Calculated properties

crystal	space group	theory	B0 [GPa]
Au₄Ag₄GaSn	C2	PET-MAD-S 1.6 (machine-learned potential)	90